According to PBEsol on HSE06 geometries, Hᵢ–Be_Ga in monoclinic gallium oxide (charge +1, spin 1/2, on the Ga site with 4 O at a mean 1.84 Å, about C1 symmetry, nucleus: Ga with 4 O at 1.83 to 1.87 Å, 3.23 Å from the atom with the most spin) has a C_Q(⁶⁹Ga) of 20.6 MHz and an integrated spin magnetization in the atom's Voronoi volume of -0.002 electrons.

At the HSE level, Li on Ga's site next to Sc on Ga's site in wurtzite GaN (space group P63mc) (charge 0, spin 1, about Cs symmetry, nucleus: Ga with 4 N at 1.93 to 1.94 Å, 1.94 Å from the atom with the most spin, mean of 2 alike) shows a C_Q(⁶⁹Ga) of 13.0 MHz, an asymmetry parameter η of 0.12, an integrated spin magnetization in the atom's Voronoi volume of -0.007 electrons, a s-orbital spin population in the atom's PAW sphere of -0.006 electrons, a p-projected spin magnetization within the atom's PAW sphere of -0.010 electrons and a N_d↑ − N_d↓ in the atom's PAW sphere of 0.009 electrons.